{"formula": "indium-doped Zn2SnO4 (P4122) with In substituting on 3.12% of Zn sites (7.7×10²⁰ cm⁻³)", "case": "periodic neutral doping, 6 O neighbour shell, cell fixed at the r2SCAN lattice of the undoped host, site symmetry 2", "xc": "r²SCAN", "remark": "not checked against measurements; another form is close in energy, and other methods may prefer it", "lattice strain along c if the cell were freed [%]": 0.324, "lattice strain perpendicular to c if the cell were freed [%]": 0.295, "linear lattice strain per dopant density [Å³]": 3.95, "calculated change in the band gap from the dopants' lattice strain alone [eV]": -0.038}
{"formula": "P6_3mc ZnO with a substitutional As_Zn concentration of 5.9×10²⁰ cm⁻³ (1.39% of Zn sites)", "case": "periodic array of neutral dopants, at the undoped r2SCAN lattice, site symmetry m", "xc": "r²SCAN", "remark": "not checked against measurements; another form is close in energy, and other methods may prefer it", "lattice strain along c if the cell were freed [%]": 0.111, "lattice strain perpendicular to c if the cell were freed [%]": 0.189, "linear lattice strain per dopant density [Å³]": 2.78, "calculated change in the band gap from the dopants' lattice strain alone [eV]": -0.006}